* tetragonal Sr2AuAg in P4/mmm: PBEsol bulk resistivity × MFP, directional mean 11.64 10⁻¹⁶ Ω m², ρ_0λ within the basal plane 11.55 10⁻¹⁶ Ω m², ρλ along the c-axis 11.82 10⁻¹⁶ Ω m², isotropic Poisson ratio (VRH) 0.289, v_L (polycrystal) 2.982 km/s, S-wave velocity of the polycrystalline material 1.625 km/s
* ZrRuCu2 in P4/mmm: PBEsol bulk resistivity × MFP, directional mean 33.02 10⁻¹⁶ Ω m², ρ_0λ within the basal plane 30.67 10⁻¹⁶ Ω m², ρλ along the c-axis 39.02 10⁻¹⁶ Ω m², isotropic Poisson ratio (VRH) 0.314, v_L (polycrystal) 5.494 km/s, S-wave velocity of the polycrystalline material 2.862 km/s
* tetragonal MgRhCu2 in P4/mmm: PBEsol bulk resistivity × MFP, directional mean 9.201 10⁻¹⁶ Ω m², ρ_0λ within the basal plane 9.240 10⁻¹⁶ Ω m², ρλ along the c-axis 9.126 10⁻¹⁶ Ω m², isotropic Poisson ratio (VRH) 0.324, v_L (polycrystal) 5.230 km/s, S-wave velocity of the polycrystalline material 2.668 km/s
* tetragonal Ir2RhCu in P4mm: PBEsol bulk resistivity × MFP, directional mean 6.887 10⁻¹⁶ Ω m², ρ_0λ within the basal plane 6.147 10⁻¹⁶ Ω m², ρλ along the c-axis 9.072 10⁻¹⁶ Ω m², isotropic Poisson ratio (VRH) 0.268, v_L (polycrystal) 5.391 km/s, S-wave velocity of the polycrystalline material 3.035 km/s
* tetragonal ScZrIn in I4mm: PBEsol bulk resistivity × MFP, directional mean 15.58 10⁻¹⁶ Ω m², ρ_0λ within the basal plane 12.48 10⁻¹⁶ Ω m², ρλ along the c-axis 30.91 10⁻¹⁶ Ω m², isotropic Poisson ratio (VRH) 0.293, v_L (polycrystal) 4.743 km/s, S-wave velocity of the polycrystalline material 2.568 km/s
* Mo2CuRh in P4/mmm: PBEsol bulk resistivity × MFP, directional mean 6.501 10⁻¹⁶ Ω m², ρ_0λ within the basal plane 6.898 10⁻¹⁶ Ω m², ρλ along the c-axis 5.830 10⁻¹⁶ Ω m², isotropic Poisson ratio (VRH) 0.337
* tetragonal AgCu2Al in I4/mmm: PBEsol bulk resistivity × MFP, directional mean 7.664 10⁻¹⁶ Ω m², ρ_0λ within the basal plane 7.382 10⁻¹⁶ Ω m², ρλ along the c-axis 8.298 10⁻¹⁶ Ω m², isotropic Poisson ratio (VRH) 0.368
* tetragonal MoRuNi2 in I4/mmm: PBEsol bulk resistivity × MFP, directional mean 5.778 10⁻¹⁶ Ω m², ρ_0λ within the basal plane 5.675 10⁻¹⁶ Ω m², ρλ along the c-axis 5.995 10⁻¹⁶ Ω m², isotropic Poisson ratio (VRH) 0.312, v_L (polycrystal) 6.407 km/s, S-wave velocity of the polycrystalline material 3.350 km/s
* cubic SrAu5 in F-43m: PBEsol bulk resistivity × MFP, directional mean 21.09 10⁻¹⁶ Ω m², isotropic Poisson ratio (VRH) 0.370, v_L (polycrystal) 3.256 km/s, S-wave velocity of the polycrystalline material 1.480 km/s, Θ_D (elastic) 183.5 K
* tetragonal Sc2PtPd in P4/mmm: PBEsol bulk resistivity × MFP, directional mean 7.893 10⁻¹⁶ Ω m², ρ_0λ within the basal plane 7.862 10⁻¹⁶ Ω m², ρλ along the c-axis 7.956 10⁻¹⁶ Ω m², isotropic Poisson ratio (VRH) 0.376, v_L (polycrystal) 4.456 km/s, S-wave velocity of the polycrystalline material 1.986 km/s
* rhombohedral LaAg2Zn in R-3m: PBEsol bulk resistivity × MFP, directional mean 11.52 10⁻¹⁶ Ω m², ρ_0λ within the basal plane 9.172 10⁻¹⁶ Ω m², ρλ along the c-axis 23.54 10⁻¹⁶ Ω m², isotropic Poisson ratio (VRH) 0.340, v_L (polycrystal) 3.609 km/s, S-wave velocity of the polycrystalline material 1.778 km/s
* tetragonal Ta2WMo in P4mm: PBEsol bulk resistivity × MFP, directional mean 7.186 10⁻¹⁶ Ω m², ρ_0λ within the basal plane 6.948 10⁻¹⁶ Ω m², ρλ along the c-axis 7.714 10⁻¹⁶ Ω m², isotropic Poisson ratio (VRH) 0.314, v_L (polycrystal) 4.944 km/s, S-wave velocity of the polycrystalline material 2.574 km/s
* BaCuInSn in R3m: PBEsol bulk resistivity × MFP, directional mean 25.59 10⁻¹⁶ Ω m², ρ_0λ within the basal plane 20.41 10⁻¹⁶ Ω m², ρλ along the c-axis 51.96 10⁻¹⁶ Ω m², isotropic Poisson ratio (VRH) 0.282, v_L (polycrystal) 3.436 km/s, S-wave velocity of the polycrystalline material 1.893 km/s
* tetragonal MgCu2In in P4/mmm: PBEsol bulk resistivity × MFP, directional mean 9.656 10⁻¹⁶ Ω m², ρ_0λ within the basal plane 10.32 10⁻¹⁶ Ω m², ρλ along the c-axis 8.549 10⁻¹⁶ Ω m², isotropic Poisson ratio (VRH) 0.335, v_L (polycrystal) 4.367 km/s, S-wave velocity of the polycrystalline material 2.174 km/s
* tetragonal Ni2CuAl in P4/mmm: PBEsol bulk resistivity × MFP, directional mean 18.73 10⁻¹⁶ Ω m², ρ_0λ within the basal plane 24.04 10⁻¹⁶ Ω m², ρλ along the c-axis 12.99 10⁻¹⁶ Ω m², isotropic Poisson ratio (VRH) 0.292, v_L (polycrystal) 6.338 km/s, S-wave velocity of the polycrystalline material 3.435 km/s
* SrMg2In in F-43m: PBEsol bulk resistivity × MFP, directional mean 16.97 10⁻¹⁶ Ω m², isotropic Poisson ratio (VRH) 0.265, v_L (polycrystal) 3.859 km/s, S-wave velocity of the polycrystalline material 2.181 km/s, Θ_D (elastic) 242.8 K
* rhombohedral BaRhCu2 in R3m: PBEsol bulk resistivity × MFP, directional mean 15.34 10⁻¹⁶ Ω m², ρ_0λ within the basal plane 11.32 10⁻¹⁶ Ω m², ρλ along the c-axis 52.98 10⁻¹⁶ Ω m², isotropic Poisson ratio (VRH) 0.337
* orthorhombic TiZrGe in Pmm2: r²SCAN (remark: doubtful) bulk resistivity × MFP, directional mean 14.73 10⁻¹⁶ Ω m²
* rhombohedral LaNi2In in R-3m: PBEsol bulk resistivity × MFP, directional mean 11.71 10⁻¹⁶ Ω m², ρ_0λ within the basal plane 9.475 10⁻¹⁶ Ω m², ρλ along the c-axis 22.18 10⁻¹⁶ Ω m², isotropic Poisson ratio (VRH) 0.326, v_L (polycrystal) 3.916 km/s, S-wave velocity of the polycrystalline material 1.989 km/s
* rhombohedral YCu2Al in R-3m: PBEsol bulk resistivity × MFP, directional mean 13.55 10⁻¹⁶ Ω m², ρ_0λ within the basal plane 11.32 10⁻¹⁶ Ω m², ρλ along the c-axis 22.40 10⁻¹⁶ Ω m², isotropic Poisson ratio (VRH) 0.287, v_L (polycrystal) 4.718 km/s, S-wave velocity of the polycrystalline material 2.576 km/s
* tetragonal Mo2IrNi in I4/mmm: PBEsol bulk resistivity × MFP, directional mean 8.660 10⁻¹⁶ Ω m², ρ_0λ within the basal plane 7.138 10⁻¹⁶ Ω m², ρλ along the c-axis 15.10 10⁻¹⁶ Ω m², isotropic Poisson ratio (VRH) 0.309, v_L (polycrystal) 5.942 km/s, S-wave velocity of the polycrystalline material 3.126 km/s
* TaPtZn2 in P4mm: PBEsol bulk resistivity × MFP, directional mean 15.48 10⁻¹⁶ Ω m², ρ_0λ within the basal plane 15.79 10⁻¹⁶ Ω m², ρλ along the c-axis 14.91 10⁻¹⁶ Ω m², isotropic Poisson ratio (VRH) 0.300, v_L (polycrystal) 4.336 km/s, S-wave velocity of the polycrystalline material 2.318 km/s
* tetragonal LaLuS2 in P4/mmm: PBEsol bulk resistivity × MFP, directional mean 10.08 10⁻¹⁶ Ω m², ρ_0λ within the basal plane 10.23 10⁻¹⁶ Ω m², ρλ along the c-axis 9.799 10⁻¹⁶ Ω m², isotropic Poisson ratio (VRH) 0.321
* tetragonal PdAuIn2 in P4/mmm: PBEsol bulk resistivity × MFP, directional mean 11.62 10⁻¹⁶ Ω m², ρ_0λ within the basal plane 11.25 10⁻¹⁶ Ω m², ρλ along the c-axis 12.44 10⁻¹⁶ Ω m², isotropic Poisson ratio (VRH) 0.436, v_L (polycrystal) 3.346 km/s, S-wave velocity of the polycrystalline material 1.126 km/s